ZnTe with 10% CdTe, doped with 10^17.75 cm⁻³ P, grown at 1000 °C with anion share 0.2 was studied in VASP (PBEsol), where its log₁₀ of the free-hole density nh in cm⁻³ equals 18.41, its log₁₀ of the charge carried by compensating defects in e per cm³ equals 14.58, its log10 concentration at the solubility limit (at./cm³) equals 20.30 and its μ − μ_sat equals -1.08 eV.

F/Si(111) was studied in our DFT code (LDA) (remark: counted from the hydrogen-terminated face), where its induced surface stress equals -0.375 N/m.

Within r2SCAN, ZrTi4C5 in I4/m is found to have a density of 5.28 g/cm³, an energy above the convex hull of competing phases of 58 meV per atom, an E_coh per atom of 7.18 eV atom⁻¹ and a DOS at EF of 0.13 per eV per atom.

Within r²SCAN+rVV10, Cl2 F2 In1 Rb1 in #123 is found to have a net magnetic moment μ of 0.00 μB per atom.

Within VASP (PBEsol), 4H-SiC, doped with 10^20.7 cm⁻³ Al, grown at 2200 °C with anion share 1 (remark: in holes, at the solubility limit) is found to have a log₁₀ of the upper limit on doping in cm⁻³ of 20.70.

Within PBEsol, Na₂MoO₄ (disodium molybdate) in #62 is found to have a density of 3.16 g/cm³. Experiment gives Na2MoO4 (cubic, H1_1 type, Fd-3m) a density of 3.6 g/cm³.

Within PBE, the Ba2 Bi3 (011) surface in #71 is found to have a surface formation energy of 0.33 J/m^2.

Within HSE06, Cs2SeS in Imm2 is found to have a computed band-gap energy of 2.48 eV.